cubic Zn$_{7}$MgSe$_{8}$(100) slab (space group F$\bar{4}$3m), top layer half a plane of Zn, then 4 Se | r²SCAN | half the trace of the surface stress tensor (tensile positive): -0.3 N/m
cubic AgCu$_{4}$Zr (space group F$\bar{4}$3m), $\mathrm{V_{Zr}}^{0}$, zirconium-rich environment | r²SCAN | formation energy: 2.84 eV
Ba3Ga4Si2 (space group C2/m), (20-1) surface, ending in Ba over Ga | r²SCAN | work function: 2.27 eV
orthorhombic Y$_{2}$BaTe$_{4}$ (space group Pnma), $\mathrm{V_{Ba}}$ | HSE | (-1/-2) CTL above the VBM: 0.13 eV | (-1/-2) CTL below the CBM: 1.28 eV
MoF3 (space group R-3c), (0001) surface, ending in half a plane of Mo over 3 F | r²SCAN+U | surface energy γ: 1.27 J/m2
tetragonal Cu$_{2}$SrO$_{2}$ (space group I4$_{1}$/amd), $\mathrm{Co_{Cu}}$, at the chemical potential limit most favorable to the defect | r²SCAN with HSE06 band edges | formation energy at the VBM for charge state +1: 0.41 eV | formation energy at the VBM for charge state -1: 4.64 eV | formation energy at the VBM for charge state -2: 8.37 eV | formation energy at the VBM for charge state -3: 11.75 eV
triclinic Ti$_{5}$Pb$_{5}$O$_{14}$ (space group P1), $\mathrm{Cl_{O}}$, site at 0.42 0.78 0.89, multiplicity 1, Wyckoff letter a | DD-RSH-CAM (remark: further charges may be stable) | (+1/0) CTL above the VBM: 0.54 eV | donor ionization energy (+1/0): 1.32 eV
C15 Co$_{2}$Ta, single platinum impurity atom | r²SCAN (remark: it replaces Ta; with a chemical potential of -0.41 eV for the replaced atom) | enthalpy of solution from the pure element: -1.44 eV
orthorhombic molybdenum mononitride (MoN) (space group Pnma), (100) surface plane, top layer N, then 2 Mo | r²SCAN | half the trace of the surface stress tensor (tensile positive): 1.7 N/m
cubic Os$_{6}$La$_{4}$O$_{19}$(110) slab (space group I23), top layer O, then La$_{2}$O$_{3}$ | r²SCAN | work function: 3.55 eV
monoclinic Zn$_{2}$TeSe(30$\bar{1}$) slab (space group Cm), top layer Zn$_{3}$Te$_{2}$Se$_{2}$, then Zn, from the bulk band edges | HSE | VBM depth below vacuum: 5.77 eV
wurtzite indium arsenide (space group P6$_{3}$mc), $\mathrm{C_{As}}$ | r²SCAN+rVV10 with HSE06 band edges | acceptor ionization energy (0/-1): 0.04 eV | (0/-1) CTL below the CBM: 0.43 eV
monoclinic CaTe$_{2}$O$_{5}$ (space group P2$_{1}$/c) | r²SCAN with HSE06 band edges | p-type limit of E$_{F}$ − E$_{V}$: 1.41 eV | n-type doping limit (E$_{CBM}$ − E$_{F}$): 1.31 eV
trigonal Al$_{2}$Mg$_{2}$S$_{5}$ (space group P$\bar{3}$m1), $\mathrm{Li_{Mg}}$, at the chemical potential limit most favorable to the defect | r²SCAN+rVV10 with HSE06 band edges | formation energy with the Fermi level at midgap: 0.49 eV
rhombohedral BiBa$_{2}$SbO$_{6}$(11$\bar{2}$0) slab, top layer half a plane of O, then O, from the bulk band edges | r²SCAN | VBM depth below vacuum: 5.17 eV
cubic double perovskite GaSr$_{2}$SbO$_{6}$(111) slab, top layer half a plane of Ga, then SrO$_{3}$ | r²SCAN | E − E$_{VBM}$ of occupied surface states: 0.50 eV | half the trace of the surface stress tensor (tensile positive): -1.8 N/m
In2AsP (space group I-42d), As on In's site, in the growth that favours it most | r²SCAN+rVV10 with HSE06 band edges | formation energy with the Fermi level at midgap: 1.29 eV
monoclinic Cu$_{2}$Ba$_{3}$Cs$_{2}$Sb$_{2}$S$_{10}$ (space group C2/m), $\mathrm{P_{S}}$, 8j site at (0.06, 0.14, 0.74) | r²SCAN+rVV10 with HSE06 band edges | unpaired electron number in the q = +1 state: 0.00 | unpaired electron number in the q = 0 state: 1 | unpaired electron number in the q = -1 state: 0.00 | unpaired electron number in the q = -2 state: 1 | unpaired electron number in the q = -3 state: 0.00
molybdenite (molybdenum disulfide) (space group P6$_{3}$/mmc), (0001) surface plane, top layer S, then Mo | r²SCAN+rVV10 | energy per unit area to cleave the crystal: 22.7 meV Å⁻² | half the trace of the surface stress tensor (tensile positive): 0.1 N/m
orthorhombic Sr$_{6}$PtC$_{2}$N$_{7}$(010) slab (space group P2$_{1}$2$_{1}$2), top layer N, then C, N and Sr, from the bulk band edges | HSE | electron affinity χ: 2.25 eV
triclinic WSrON$_{2}$ (space group P1), $\mathrm{La_{Sr}}$, site at 0.74 0.77 0.75, multiplicity 1, Wyckoff letter a | r²SCAN with HSE06 band edges | (+1/0) CTL above the VBM: 1.40 eV | donor ionization energy (+1/0): 0.00 eV
rhombohedral MgCaSe$_{2}$ (space group R$\bar{3}$m), $\mathrm{Li_{Ca}}$ | r²SCAN with HSE06 band edges (remark: further charges may be stable) | acceptor ionization energy (0/-1): 0.19 eV | (0/-1) CTL below the CBM: 3.18 eV
Ag3Sb (space group Pmm2), (010) surface, ending in 2 Ag over AgSb and, on the other side, ending in AgSb over 2 Ag | r²SCAN | average surface formation energy: 0.70 J/m2 | mean direction-averaged surface stress (tensile positive): 2.2 N/m
hexagonal OsNa$_{2}$O$_{4}$ (space group P$\bar{6}$2m) | r²SCAN | volume per atom: 11.7 A^3/atom